Simulation summary

We ran r2SCAN on CsBi(CO₃)₂ in C2/c, No. 15 and found that its nearest neighbours (C–O) is 1.24 Å, its nearest neighbours (Bi–O) is 2.34 Å and its nearest neighbours (Cs–O) is 3.02 Å.

When Ba₂In₂Al in C2/m, No. 12 is calculated with r2SCAN, the states at the Fermi level per eV per atom of its element (Ba 5d) is 0.44, the states at the Fermi level per eV per atom of its element (In 5s) is 0.023, the states at the Fermi level per eV per atom of its element (In 5p) is 0.46 and the states at the Fermi level per eV per atom of its element (Al 3p) is 0.24.

When ScPt₂In in P6₃/mmc, No. 194 is calculated with r2SCAN, the shear modulus is 28.8 GPa, the Young's modulus is 81.2 GPa, the Poisson ratio is 0.41, the density is 12.3 g/cm³, the hydrostatic bulk modulus is 149 GPa and the universal anisotropy index is 2.8.

When HfZrAu2Ge4 in P4mm is calculated with r2SCAN, the absorption of a small sphere in water (400 to 700 nm) is 12 μm²/μm³ and the absorption of a small sphere in water (700 to 1350 nm) is 4.0 μm²/μm³.

We ran r2SCAN on Cs₂AsOF₅ in I4mm, No. 107 and found that its electron effective mass is 0.85 electron masses.

We ran r2SCAN on La₃Y₃Au₄ in Amm2, No. 38 and found that its magnetic moment is 0.04 μB per atom.

When SrAlOsO₅ in C2/c, No. 15 is calculated with r2SCAN, the electron density of states mass is 4.5 m_e, the effective density of conduction states at 300 K is 2.4e+20 per cm³, the distance to the next conduction band of its spin is 0.00 eV, the hole mass is 2.2 m_e, the hole density of states mass is 7.2 m_e and the effective density of valence states at 300 K is 4.8e+20 per cm³.

When Y₃Mg₃Rh₂Ga in P6̄2m, No. 189 is calculated with r2SCAN, the formation energy is -0.57 eV per atom.

We ran r2SCAN+U on TlHg₂UCl₆ in Fm3̄m, No. 225 and found that its distance to the next valence band of its spin is 0.00 eV.

When Ca2MgPd4Si3 in P-4m2 is calculated with r2SCAN, the width of hyperbolic range is 0.00 eV and the mean interband ε2 from 800 to 2500 nm is 35.

We ran r2SCAN+rVV10 on LaAmBr₄ in C2/c, No. 15 and found that its field gradient Vzz (La) is -8.94 ×10²¹ V/m², its field gradient's asymmetry (La) is 0.50, its quadrupole coupling size (La) is 44.5 MHz and its highest NQR line (La) is 9.29 MHz.

We ran r2SCAN+rVV10 shifted to the HSE06 gap on KMgAs in P4/nmm and found that its refractive index at long wavelengths is 2.52, its electronic permittivity is 6.35, its refractive index at 589 nm is 2.89, its birefringence at long wavelengths is 0.042, its birefringence at 589 nm is 0.154 and its onset of direct absorption at 1 per μm is 2.10 eV.